Simulation summary

We ran LAK on r²SCAN geometries on an O atom (neighbours In at 2.08 Å (which has 5 O), In at 2.08 Å (5 O), In at 2.18 Å (5 O); 2.66 Å from the defect) at an O vacancy (charge +1; the missing O was bonded to 2 In and 2 Zn; nearest metals Zn at 1.9 Å, In at 2.1 Å, In at 2.4 Å, Ga at 3.0 Å and Zn at 3.4 Å) in amorphous form of InGaZnO₄ (remark: not checked against measurements; a learned potential made the glass; it may ionize in a larger cell; this form is never the stable one in HSE06) and found that its oxygen-17 isotropic hyperfine coupling (HFC) is -43.4 MHz, its principal ¹⁷O HFCC (smallest in magnitude) is -35.8 MHz, its ¹⁷O hyperfine tensor eigenvalue of second-largest magnitude is -36.1 MHz and its ¹⁷O hyperfine principal value (largest in magnitude) is -58.4 MHz.